{"formula": "methylated a-SiO₂ representing SiOCH, with surface densities of 2.8 nm⁻² for Si-CH₃ and 1.4 nm⁻² for OH", "case": "reaction O-H* + MoOCl4 → O-MoOCl3* + HCl, supercell area of 1.45 nm²", "xc": "rev-vdW-DF2//r2SCAN+rVV10", "remark": "not checked against measurements; one patch of a glass that a learned potential made; the slab may have a lower form", "reaction energy to the adsorbed products, relative to the separated reactants [eV]": -0.37, "reaction energy between isolated reactants and isolated products [eV]": -0.21, "energy cost of desorbing the volatile by-product [eV]": 0.17}
{"formula": "a-InGaZnO₄ (cooling rate 3 K/ps)", "case": "O atom (bonded to 2 In and 2 Zn; 2.45 Å from the defect) at an O vacancy holding two H (charge +2; as one H on metal and a hydroxyl; the missing O was bonded to 2 In and 1 Zn; nearest metals In at 2.1 Å, Zn at 2.1 Å, In at 2.2 Å, Ga at 2.9 Å and Zn at 3.4 Å)", "xc": "DFT (r2SCAN)", "remark": "such values missed their lab check; a learned potential made the glass", "nuclear quadrupole coupling constant C_Q of ¹⁷O [MHz]": -4.10, "electric-field-gradient (EFG) asymmetry η": 0.64}